An S atom (bonded to 3 Ir of the surface) of reacted COS (split into CO (on Ir) and S (on Ir)) on bare Ir(111) (coverage 0.98 per nm²) was studied in r2SCAN+rVV10 (remark: other products may be lower), where its closest S–Ir contact distance to the surface equals 2.28 angstrom, its distance from S to the farthest surface Ir atom bonded to it equals 2.30 angstrom and its height above the topmost non-hydrogen atom of the adsorbate-free surface equals 1.7 angstrom.